PdPb2Bi2 [P4/nmm] / anisotropic Eliashberg theory in PBEsol, with spin-orbit coupling / superconducting temperature by anisotropic Eliashberg theory, with spin-orbit coupling: 5.5 K
orthorhombic NbPo3 [Cmcm, no. 63] / anisotropic Eliashberg theory in PBEsol, with spin-orbit coupling / superconducting temperature by anisotropic Eliashberg theory, with spin-orbit coupling: 0.0 K